Within r²SCAN, a neutral vacant calcium site in Ba₃Ca (#225) (32-atom cell, Ba-rich growth conditions) (remark: doubtful: it includes the strain energy of another functional's geometry) is found to have a formation energy of 1.04 eV. Within PET-MAD-S 1.6+D3(BJ) (machine-learned potential), neutral fluorine at an interstitial site in NbW₂ReSe₈ (#44) (24-atom supercell, referenced to the pure elements) is found to have a formation energy of -0.75 eV. A neutral vacant gallium site (site 2 of 5) in InGa₅PAs₅ (#6) (24-atom supercell, referenced to the pure elements) was studied in SevenNet-0 (machine-learned potential), where its formation energy equals 2.07 eV. Within GGA-PBEsol, a neutral vacant rubidium site in Rb₂AsOF₅ (#107) (36-atom supercell, referenced to the pure elements) is found to have a formation energy of 5.30 eV. A neutral palladium self-interstitial in La₂IrPd₃Ga₄ (#115) (30-atom supercell, referenced to the pure elements) was studied in PET-MAD-S 1.6 (machine-learned potential), where its formation energy equals 0.61 eV. A neutral vacant selenium site (site 1 of 2) in La₄SSe₅ (#71) (30-atom supercell, referenced to the pure elements) was studied in optB88-vdW (remark: doubtful: it includes the strain energy of another functional's geometry), where its formation energy equals 4.05 eV. Within HSE, a neutral lanthanum antisite on the ruthenium site in La₂Ru₂Zn (#12) (30-atom supercell, referenced to the pure elements) (remark: doubtful: it includes the strain energy of another functional's geometry) is found to have a formation energy of 1.09 eV. A neutral tellurium antisite on the silver site in Cs₅AgO₂Te (#123) (36-atom supercell, referenced to the pure elements) was studied in GGA-PBEsol, where its formation energy equals -0.64 eV. A neutral vacant silver site in Ba₈RhPtAg₂ (#10) (24-atom supercell, referenced to the pure elements) was studied in r2SCAN+SOC (remark: doubtful: it includes the strain energy of another functional's geometry), where its formation energy equals 0.31 eV. Within GGA-PBEsol, a neutral yttrium antisite on the zinc site in Y₃ZnGa₂ (#164) (36-atom supercell, referenced to the pure elements) is found to have a formation energy of 1.60 eV. A neutral He interstitial in V2O5 (Cc) (28-atom cell, V-rich) was studied in r²SCAN, where its formation energy equals 0.00 eV. Within r2SCAN+SOC, a neutral vacant barium site in BaAg₃Te₃ (#148) (28-atom supercell, referenced to the pure elements) (remark: doubtful: it includes the strain energy of another functional's geometry) is found to have a formation energy of 5.06 eV. A neutral I interstitial in AgCu2I4 (P-42m) (28-atom cell, from the pure elements) was studied in r2SCAN-L (remark: doubtful: it includes the strain energy of another functional's geometry), where its formation energy equals 0.92 eV. Within rVV10, a neutral vacant phosphorus site in AlBNP (#160) (64-atom supercell, referenced to the pure elements) is found to have a formation energy of 4.55 eV. Within SevenNet-0 (machine-learned potential), a neutral thallium antisite on the cesium site in CsMgTlF₄ (#107) (35-atom supercell, referenced to the pure elements) is found to have a formation energy of 1.91 eV. Within SCAN+rVV10, a neutral vacant copper site in CuCoNiO₄ (#74) (28-atom supercell, referenced to the pure elements) (remark: doubtful: it includes the strain energy of another functional's geometry) is found to have a formation energy of 1.93 eV. A neutral vacant germanium site in Ba₂ZrGeO₆ (#225) (40-atom supercell, referenced to the pure elements) was studied in GGA-PBEsol, where its formation energy equals 11.42 eV. Within optB88-vdW, a neutral Si-on-Mg antisite in Mg2LaSi2 (P4/mmm) (40-atom cell, from the pure elements) (remark: doubtful: it includes the strain energy of another functional's geometry) is found to have a formation energy of 1.27 eV. Within GGA-PBEsol, a neutral vacant germanium site in CaCuPtGe₂ (#119) (25-atom supercell, referenced to the pure elements) is found to have a formation energy of 1.46 eV. Within r²SCAN, a neutral aluminum antisite on the platinum site in Co₂PtNiAl₄ (#166) (32-atom supercell, referenced to the pure elements) is found to have a formation energy of 2.87 eV. Within r²SCAN, a neutral titanium antisite on the niobium site (site 1 of 2) in Ta₃Nb₂TiC₆ (#1) (24-atom supercell, referenced to the pure elements) is found to have a formation energy of -0.90 eV. Within GGA-PBEsol, a neutral vacant tin site in La₆NiSn₂ (#157) (27-atom supercell, referenced to the pure elements) is found to have a formation energy of 2.84 eV. A neutral Kr interstitial in BaAgBi (P-6m2) (24-atom cell, from the pure elements) was studied in r2SCAN+SOC (remark: doubtful: it includes the strain energy of another functional's geometry), where its formation energy equals 2.31 eV. A neutral Sr-on-Ca antisite in SrCa2Zn2Si2 (R-3m) (28-atom cell, from the pure elements) was studied in PET-OMat-S (machine-learned potential), where its formation energy equals 0.04 eV.